Simulation summary

r²SCAN gives Mg<sub>2</sub>FePd<sub>9</sub> intermetallic [P4/mmm, tetragonal] a shear modulus of 47.8 GPa, a Young modulus of 130 GPa, a negative ratio of transverse to axial strain of 0.36, a volumetric mass density of 9.85 g/cm³, a bulk modulus (K) of 154 GPa and a universal elastic anisotropy index of 1.6.

r2SCAN+rVV10 gives PbAlBrCl<sub>4</sub> [C2/m, monoclinic] a m<sub>e</sub>* of 0.77 m₀.

r²SCAN gives GeSi<sub>2</sub>O<sub>6</sub> [C2/c, monoclinic] a shortest Si–O distance of 1.61 Å and a shortest Ge–O distance of 1.74 Å.

r2SCAN+rVV10 gives CsHI<sub>3</sub> [P-1, triclinic] an atomic volume of 40.6 Å^3/atom.